{"formula": "ZrBr2", "sg": "P-1", "case": "(100) surface", "xc": "r2SCAN+rVV10", "ionization energy [eV]": 4.9}
{"formula": "CsCu3O2 (cesium copper oxide)", "sg": "P-3m1", "case": "(0001) facet", "xc": "r2SCAN+rVV10", "ionization energy [eV]": 2.1}
{"formula": "Ge3Sb4O12", "sg": "I-43d", "case": "(110) facet", "xc": "DFT (r2SCAN)", "ionization energy [eV]": 6.4}
{"formula": "GeSiS3", "sg": "P2_1/c", "case": "(100) facet", "xc": "DFT (r2SCAN)", "ionization energy [eV]": 6.1}
{"formula": "LiAc2AgO4", "sg": "P-1", "case": "(10-1) surface", "xc": "DFT (r2SCAN)", "ionization energy [eV]": 3.7}
{"formula": "Cu3Ga7Al4(NH3)4Te2Se16", "sg": "C2", "case": "(100) facet", "xc": "r2SCAN+rVV10", "ionization energy [eV]": 1.8}
{"formula": "Be2Ga2Al4O11 (beryllium gallium aluminum oxide)", "sg": "C2/c", "case": "(001) facet", "xc": "DFT-PBEsol", "ionization energy [eV]": 7.0}
{"formula": "BaCuO2", "sg": "Cmcm", "case": "(010) surface", "xc": "r2SCAN+U+rVV10", "ionization energy [eV]": 3.1}
{"formula": "inverse spinel NiAl2O4", "sg": "P4_122", "case": "(110) facet", "xc": "r2SCAN+U", "ionization energy [eV]": 5.9}
{"formula": "ZnTa2N4", "sg": "Fd-3m", "case": "(100) surface", "xc": "DFT (r2SCAN)", "ionization energy [eV]": 5.0}
{"formula": "NaCd2Ta2N5 (sodium cadmium tantalum nitride)", "sg": "Cmc2_1", "case": "(100) facet", "xc": "DFT (r2SCAN)", "ionization energy [eV]": 5.1}
{"formula": "Cs3BiSe3 (cesium bismuth selenide)", "sg": "P2_13", "case": "(100) facet", "xc": "r2SCAN+rVV10", "ionization energy [eV]": 4.0}
{"formula": "YHf6N9 (yttrium hafnium nitride)", "sg": "R-3", "case": "(0001) facet", "xc": "DFT-PBEsol", "ionization energy [eV]": 3.3}
{"formula": "HgIn2TiS6 (mercury indium titanium sulfide)", "sg": "I4_1/amd", "case": "(001) facet", "xc": "r2SCAN+rVV10", "ionization energy [eV]": 6.2}
{"formula": "Ba2AuI3 (barium gold iodide)", "sg": "P2_1/m", "case": "(100) facet", "xc": "DFT (r2SCAN)", "ionization energy [eV]": 5.2}
{"formula": "Ra2RuH6 (radium ruthenium hydride)", "sg": "Fm-3m", "case": "(111) facet", "xc": "r2SCAN+rVV10", "ionization energy [eV]": 2.6}
{"formula": "Ba24HgHf5O36 (barium mercury hafnium oxide)", "sg": "P-3", "case": "(11-20) facet", "xc": "DFT (r2SCAN)", "ionization energy [eV]": 3.5}
{"formula": "Li2GdSiN3", "sg": "C2/m", "case": "(11-1) facet", "xc": "r2SCAN+rVV10", "ionization energy [eV]": 2.2}
{"formula": "geikielite (MgTiO3)", "case": "(10-14) facet", "xc": "DFT (r2SCAN)", "ionization energy [eV]": 7.2}
{"formula": "Mg2TiO3 (magnesium titanium oxide)", "sg": "R3m", "case": "(11-20) facet", "xc": "DFT (r2SCAN)", "ionization energy [eV]": 3.2}
{"formula": "PbSb2Te4", "sg": "R-3m", "case": "(0001) facet", "xc": "r2SCAN+rVV10", "ionization energy [eV]": 5.3}
{"formula": "defect chalcopyrite CdAl2Te4", "sg": "I-4", "case": "(100) surface", "xc": "r2SCAN+rVV10", "ionization energy [eV]": 5.6}
{"formula": "Hf(CN2)2", "sg": "Pbcn", "case": "(001) facet", "xc": "DFT (r2SCAN)", "ionization energy [eV]": 6.3}
{"formula": "Al3PSe3", "sg": "Cmc2_1", "case": "(100) facet", "xc": "DFT (r2SCAN)", "ionization energy [eV]": 5.8}